orthorhombic tin platinum selenide SnPtSe4 (space group Imma) by DFT (r2SCAN) -> conduction-band effective mass 0.36 m_e
rhombohedral francium zinc phosphide Fr4ZnP2 (space group R-3m) by r2SCAN+SOC -> mean atomic volume 45.1 Å3/atom
hexagonal manganese selenide MnSe (space group P6_3/mmc), spins up-down-up-down by DFT (PBEsol) -> near-Fermi-level density of states (DOS, window half-width ≈ 0.4 eV) 0.401 states/eV per atom, maximum spin magnetic moment on a single atom 3.715 μB, energy relative to the solution from a ferromagnetic initial guess -164.5 meV per Mn atom
monoclinic calcium lead oxide Ca2Pb3O8 (space group C2/m) by DFT (r2SCAN) -> conduction-band effective mass 0.36 m_e
cubic magnesium iron hydride Mg2FeH6 (space group Fm-3m), +2.25% shear strain between [110] and [001] by DFT (r2SCAN) -> calculated VBM–CBM gap 2.44 eV
trigonal SnPt4S3Se7 (space group P3m1), -2.25% biaxial strain in the (0001) plane by HSE06+D3 -> calculated lowest direct bandgap 1.430 eV, E_strained − E_unstrained 12.76 meV per atom, mean in-plane stress (negative in compression) -4.232 GPa
tetragonal platinum copper silicide Pt5CuSi (space group P4/mmm) by PET-OMat-S (machine-learned potential) -> mean atomic volume 15.3 Å3/atom
monoclinic gold nickel sulfide AuNiS2 (space group C2/c) by PBEsol+DMFT -> calculated VBM–CBM gap 0.00 eV
tetragonal TiNb2Mn3 intermetallic (space group P4/mmm) by DFT-LDA -> maximum spin magnetic moment on a single atom 0.001 μB
monoclinic tungsten molybdenum niobium oxide WMo2NbO8 (space group P2/m) by PET-MAD-S 1.6 (machine-learned potential) -> Hill shear modulus 116.9 GPa, E_Hill 304.6 GPa, νH 0.303, longitudinal wave speed cL in a polycrystal 7.485 km/s, transverse wave speed cT in a polycrystalline solid 3.977 km/s, θD from the mean sound velocity 591.8 K
cubic Mo12IrPt3 intermetallic (space group Fm-3) by DFT (r2SCAN) -> calculated VBM–CBM gap 0.00 eV
monoclinic Mg2Pt10As3P (space group C2) by DFT (PBEsol) -> average distance from the Pt site to its first coordination shell 2.737 Å
tetragonal SrC2 (space group I4/mmm) by DFT (PBEsol) -> density 3.337 g/cm³, mean nearest-neighbor separation 1.756 Å, unit-cell parameter a 4.056 Å, unit cell dimension c 6.753 Å, shortest Sr nearest-neighbor distance 2.745 Å [experiment: density 3.2 g/cm³ (tetragonal), a = 4.1, c = 6.68 Å (C11, CaC2 type)]
tetragonal rhenium palladium germanide RePd5Ge (space group P4/mmm) by PET-OMat-S (machine-learned potential) -> enthalpy of formation -0.07 eV per atom
trigonal Ga3B5N5As3 (space group P3m1) by rev-vdW-DF2 -> near-Fermi-level density of states (DOS, window half-width ≈ 0.4 eV) 0.304 states/eV per atom
rhombohedral YNiCuZn intermetallic (space group R3m), -2% uniaxial strain along [11-20] by CHGNet 0.3.0 (machine-learned potential) -> E_strained − E_unstrained 1.248 meV per atom, uniaxial stress (+ tensile, − compressive) -1.145 GPa